DFT results

With HSE06+D3, we obtain for In<sub>2</sub>Se<sub>2</sub>BrI (Cm) a Se-site bond length averaged over the 3 nearest neighbours of 2.643 Å.

Calculations on BiSeBr (bismuth selenobromide) (P2<sub>1</sub>/m) with HSE06+D3 yield a Se-site bond length averaged over the 3 nearest neighbours of 2.819 Å.

Calculations on PtMnSe<sub>4</sub> (P2/m) with r2SCAN+rVV10 (remark: not the ground state) yield a Se-site bond length averaged over the 3 nearest neighbours of 2.507 Å.